{"formula": "precursor complex in the gas-phase ligand metathesis of Ta(CH3)2F3 with Al(CH3)3 giving Ta(CH3)3F2 and Al(CH3)2F", "case": "2S+1 = 1", "xc": "ωB97X-D3(BJ)", "entropy relative to the separated reactants at 298 K and 1 bar [J/(mol K)]": -164.7, "Hirshfeld fragment charge (first reactant) [e]": 0.26}
{"formula": "4H-SiC", "case": "O-Sc pair (O_i–Sc_Si), 4H polytype, charge +1, C1 but nearly Cs symmetry, local vibrational mode: the 2nd highest of 2, mostly of atoms other than the defect's O", "xc": "DFT-r2SCAN", "remark": "the ground state's spin is unsure; may lie within the host's longitudinal optical band", "harmonic wavenumber [cm⁻¹]": 968}
{"formula": "Ru(0001)-(2×2) with 0.25 ML of O in hcp sites", "case": "surface Ru atom (bonded to H and 9 Ru; 1.2 Å below the adsorbate-free surface's top heavy atom) beside intact adsorbed SiH2(NHtBu)2, coverage = 0.57/nm2", "xc": "r2SCAN ΔSCF on r2SCAN+rVV10 geometries", "remark": "its lab check passed, but had no case like this; at best metastable, as a reacted form is lower", "Ru 3d5/2 BE (vs. EF, one-point calibration to experiment) [eV]": 279.59, "Ru 3d5/2 chemical shift referenced to the substrate's own Ru 3d5/2 line [eV]": -0.40, "initial-state contribution to the substrate-referenced ruthenium 3d5/2 binding-energy shift [eV]": -0.41, "relaxation contribution to the Ru 3d5/2 chemical shift with respect to the substrate peak [eV]": 0.01}
{"formula": "alpha-quartz SiO2", "case": "F-S pair (F_i–S_O), ground-state configuration in each charge state", "xc": "DFT-HSE06", "remark": "not checked against measurements", "V_rel (q = +1, EF = VBM) [Å³]": 22.5, "relaxation volume ΔV_rel of the +1 charge state, Fermi energy at the conduction band edge [Å³]": 39.3, "rate of change of the formation energy with equibiaxial tensile strain in (001), charge +1, Fermi level at the top of the valence band [meV/%]": -75, "strain derivative of the defect formation energy for uniaxial stress along [100] (tensile strain positive), charge state +1, EF at the VBM, minimum over defect orientations [meV/%]": -50, "maximum strain derivative of the defect formation energy over orientations, uniaxial tension along [100], charge state +1, Fermi level at the VBM [meV/%]": -17}
{"formula": "gaseous ScCl2(OSiMe3)", "case": "name: dichloro(trimethylsiloxo)scandium", "xc": "ωB97M-V//ωB97X-D3(BJ)", "remark": "not checked against measurements", "ionization energy without geometry relaxation [eV]": 10.40, "adiabatic ionisation energy [eV]": 9.35, "vertical electron affinity (VEA) [eV]": 1.05, "adiabatic electron affinity EA_ad [eV]": 1.43, "vertical electron detachment energy of the anion [eV]": 1.75}
{"formula": "Hf diffusion along the coincidence interface of Ru(0001) with Ti-terminated TiN(111)", "case": "commensurate 16:13 interface supercell, rotated 13.9°, TiN strained 0.3%/0.3%", "xc": "RPBE", "remark": "the same calculation in r2SCAN missed its lab check; an idealized interface", "Em of the substitutional Hf–Ru vacancy pair along [2-1-10] [eV]": 2.43, "Em of the substitutional Hf–Ru vacancy pair along [01-10] [eV]": 2.43}
{"formula": "amorphous 3:2:1 indium-gallium-zinc oxide", "case": "In atom (bonded to 5 O at 2.07 to 2.15 Å), pristine, quenched model 3", "xc": "HSE06 on r2SCAN geometries", "remark": "such values missed their lab check, which had only other elements; a learned potential made the glass", "¹¹⁵In quadrupolar coupling constant C_Q [MHz]": 206}
{"formula": "GaP", "sg": "#216", "case": "interstitial Li at the Ga-core 90° Lomer dislocation, Burgers vector 1/2⟨110⟩, line along ⟨110⟩, glide plane (001), core structure: 5/7 ring, one defect per 15.4 Å of line", "xc": "HSE06 on r2SCAN geometries", "remark": "the same calculation in r2SCAN missed its lab check in Si; includes the potential of a charged line, which depends on the cell; the crystal between the cell's cores is strongly sheared", "binding energy to the dislocation (positive = attractive) at a Fermi level 0.5 eV above the VBM [eV]": 0.81, "binding energy to the dislocation (positive = attractive) at a Fermi level 1.59 eV above the VBM [eV]": 0.81}
{"formula": "vitreous WO3", "case": "reaction W-O + HBr → W-Br + H-O of one molecule with one W-O bond, for one representative 1.91 Å W–O bond, attacked W coordinated by 5 O, leaving O by 2 W, W–O–W angle 108°", "xc": "r2SCAN+rVV10", "remark": "this method missed its lab check on reaction energies; a learned potential made the glass; its cells are open ones, with large voids; the search is unsure in glasses with a metal; the attacked bond doesn't fully break", "reaction energy relative to the gas-phase molecule and the pristine glass (negative = exothermic) [eV]": -0.43}
{"formula": "dissociation of adsorbed TaI into adsorbed Ta and I on Al-terminated Al3Ta(110) precovered with 17.2 Al per nm²", "case": "surface cell area 1.4 nm²", "xc": "harmonic transition-state theory on optB88-vdW//rev-vdW-DF2", "remark": "the same calculation in rev-vdW-DF2 missed its lab check on clean surfaces' barriers; the surface itself rearranges; an adsorbed state may be short-lived; the barrier may be far too high, as the path may not begin at the reactant's lowest pose; only an estimate, as no saddle converged", "decadic logarithm of the forward rate coefficient in s⁻¹ at 200 °C": 5.1, "decadic logarithm of the forward rate coefficient in s⁻¹ at 300 °C": 6.6, "decadic logarithm of the forward rate coefficient in s⁻¹ at 400 °C": 7.6}
{"formula": "ZrC", "sg": "Fm-3m", "case": "Sc migration by the vacancy mechanism, on Zr's site, paired with a vacancy of Zr", "xc": "RPBE on r2SCAN geometries", "remark": "not checked against measurements; a lower path may be missing; activation energies built on it missed their lab check", "migration barrier in all three dimensions [eV]": 5.28, "highest transition-state energy among the impurity hops, referenced to the ground-state impurity–vacancy complex [eV]": 4.08}
{"formula": "a bilayer of HfSSe (Se-Hf-S from the bottom) on HfSe2 in AbC AbC stacking", "case": "sites lettered from the bottom, anions in capitals, strained to a common lattice", "xc": "rev-vdW-DF2 with spin-orbit coupling", "remark": "not checked against measurements", "zone-center VBM energy with the top-side vacuum level set to zero [eV]": -5.378, "contribution of layer 1 from the bottom to the valence band maximum [%]": 99, "contribution of layer 2 from the bottom to the valence band maximum [%]": 1, "E_CBM at M w.r.t. the vacuum above the top surface [eV]": -5.207, "layer 1 contribution to the CBM (layers counted from the bottom) [%]": 46, "layer 2 contribution to the CBM (layers counted from the bottom) [%]": 54}